Crystal	Space group	Case	Functional	Result
Li3Zn2SbO6	C2/m	holes	HSE06 + spin-orbit coupling	thermopower at 900 K for a doping level of 1e+18 cm⁻³ 883 μV/K; thermopower at 900 K for a doping level of 1e+19 cm⁻³ 685 μV/K; thermopower at 900 K for a doping level of 1e+20 cm⁻³ 487 μV/K; thermopower at 900 K for a doping level of 1e+21 cm⁻³ 291 μV/K
In4Se3S	P63mc	electrons	r2SCAN + spin-orbit coupling	thermopower at 900 K for a doping level of 1e+18 cm⁻³ -392 μV/K; thermopower at 900 K for a doping level of 1e+19 cm⁻³ -207 μV/K; thermopower at 900 K for a doping level of 1e+20 cm⁻³ -83 μV/K